Calculated properties

1. wurtzite ZnO, magnesium-on-zinc substitution paired with the zinc vacancy (MgZn–VZn), charge 0, spin 1, about C1 symmetry, nucleus: Zn with 4 O at 1.93 to 2.01 Å, 2.01 Å from the atom with the most spin: PBEsol on HSE06 geometries quadrupole coupling eQVzz/h of ⁶⁷Zn 7.97 MHz, net spin on the atom (in its Voronoi cell) 0.019 electrons